Computed values

Sb3GaSe2S2Te2 (Cm) was studied in HSE06+D3(BJ) (remark: doubtful: it includes the strain energy of another functional's geometry), where its energy relative to the composition-weighted average of Sb3GaSe4Te2 and Sb3GaS4Te2 in their Cm forms equals -4.358 meV atom⁻¹.